Simulation summary

Compound	System	Functional	Remark	Result
β-Si3N4	Tc at the Si position, charge 0, spin 1/2, about Cs symmetry, nucleus: N with 2 Si at 1.71 Å and 1 Tc at 2.02 Å, 2.02 Å from the atom with the most spin	HSE06	-	¹⁴N isotropic hyperfine coupling constant -5.40 MHz; ¹⁴N anisotropic hyperfine constant b (A∥ = a + 2b) 0.86 MHz; ¹⁴N NQCC -2.44 MHz; EFG asymmetry (V_xx − V_yy)/V_zz 0.14; Voronoi spin population of the atom 0.023 electrons; s contribution to the site's PAW-sphere spin magnetisation -0.002 electrons
AlN	Y–vacancy complex (Y_Al–Va_N), charge -1, spin 1, about Cs symmetry, nucleus: N with 4 Al at 1.88 to 1.91 Å, 4.2 Å from the atom with the most spin, mean of 2 alike	PBEsol on HSE06 geometries	the ground state is unsure	¹⁴N isotropic hyperfine coupling constant 6.30 MHz; ¹⁴N anisotropic hyperfine constant b (A∥ = a + 2b) 0.78 MHz; ¹⁴N NQCC 0.11 MHz; Voronoi spin population of the atom 0.034 electrons
sinoite (Si2N2O)	B–N complex (B_Si–N_O), charge +1, spin 1/2, about C1 symmetry, nucleus: N with 1 N at 1.53 Å and 1 Si at 1.75 Å, part of the defect and with the most spin	r2SCAN on HSE06 geometries	in a test radical the isotropic part was over 25% off the all-electron value	¹⁴N isotropic hyperfine coupling constant 47.3 MHz; ¹⁴N anisotropic hyperfine constant b (A∥ = a + 2b) 42.6 MHz